Calculated properties

gaseous MnCl3⁻ (sextet, anion of: manganese trichloride) was studied in ωB97X-D3(BJ), where its Hirshfeld atomic charge of Mn equals 0.28 e, its Hirshfeld charge on each Cl atom equals -0.43 e, its unpaired spin population on manganese from Hirshfeld analysis equals 4.65 and its per-atom Cl Hirshfeld spin population equals 0.12.
gaseous MnCl⁻ (sextet, anion of: manganese monochloride) was studied in ωB97X-D3(BJ), where its Hirshfeld atomic charge of Mn equals -0.49 e, its Hirshfeld atomic charge of Cl equals -0.51 e, its unpaired spin population on manganese from Hirshfeld analysis equals 4.92 and its unpaired spin population on chlorine from Hirshfeld analysis equals 0.08.
Within ωB97X-D3(BJ), gaseous Mn(EtCp) (name: (ethylcyclopentadienyl)manganese) is found to have a Hirshfeld atomic charge of Mn of 0.16 e, a Hirshfeld charge on the EtCp ligand of -0.16 e, an unpaired spin population on manganese from Hirshfeld analysis of 5.70 and a Hirshfeld spin population on the ethylcyclopentadienyl ligand of 0.30.
Within ωB97X-D3(BJ), gaseous MnF⁻ (sextet, anion of: manganese monofluoride) is found to have a Hirshfeld atomic charge of Mn of -0.54 e, a Hirshfeld atomic charge of F of -0.46 e, an unpaired spin population on manganese from Hirshfeld analysis of 4.90 and an unpaired spin population on fluorine from Hirshfeld analysis of 0.10.
Within ωB97X-D3(BJ), gaseous MnO(OH)⁺ (quartet, cation of: hydroxooxomanganese) is found to have a Hirshfeld atomic charge of Mn of 1.01 e, a Hirshfeld (stockholder) charge of the terminal O directly attached to the central Mn of -0.05 e, a net Hirshfeld charge of the hydroxide ligand of 0.03 e, an unpaired spin population on manganese from Hirshfeld analysis of 3.56, a spin population (Hirshfeld) of the terminal oxygen attached to the central manganese of -0.68 and a Hirshfeld N_α − N_β for the hydroxo ligand of 0.11.
Within ωB97X-D3(BJ), gaseous MnMe2 (name: dimethylmanganese) is found to have a Hirshfeld atomic charge of Mn of 0.56 e, a Hirshfeld charge per methyl ligand of -0.28 e, an unpaired spin population on manganese from Hirshfeld analysis of 4.89 and a Hirshfeld spin population on each methyl ligand of 0.06.
Within ωB97X-D3(BJ), gaseous Mn(OH)⁻ (sextet, anion of: hydroxomanganese) is found to have a Hirshfeld atomic charge of Mn of -0.56 e, a net Hirshfeld charge of the hydroxide ligand of -0.44 e, an unpaired spin population on manganese from Hirshfeld analysis of 4.90 and a Hirshfeld N_α − N_β for the hydroxo ligand of 0.10.